Compound	Space group	Method	Lightness (L*)	CIELAB a*	CIE 1976 b* coordinate	C* value in CIELAB color space
calcium indium oxide Ca6In2O	Fm-3m, #225	r2SCAN	76	6	1	6
Ti5InBi2	I4/mcm	r2SCAN	72	3	0.00	3
ZrPTe	P4/nmm, #129	r2SCAN+rVV10	68	0.00	-7	7
intermetallic BaPt2SnBi	P21/m, #11	r2SCAN+rVV10	78	-1	13	13
intermetallic YCuIn	P63/mmc, #194	r2SCAN	74	5	21	21
CoNi2Pt	I4/mmm	r2SCAN	86	0.00	-1	1
intermetallic Pd8Cu2Bi	C2/m, #12	r2SCAN	82	1	4	4
HfNb2Au	P4mm	r2SCAN	80	1	4	5
Cu7Se2S2	Cmmm, #65	r2SCAN	61	-2	0.00	2
calcium palladium copper phosphide Ca2Pd2Cu4P5	I4/mmm, #139	r2SCAN	67	-3	-4	5
intermetallic SrAg5In2	Immm, #71	r2SCAN	91	-3	9	9
ZrSiS	P4/nmm, #129	r2SCAN	73	-1	2	3